Simulation summary

[RPBE//rev-vdW-DF2] MoO(OH)Br2(ads) → MoOBr2(ads) + OH(ads) on Mo5Si3(110) with Si termination (remark: this method puts whole depositions too far uphill): reaction energy E_rxn, non-interacting separate adsorbates = -0.09 eV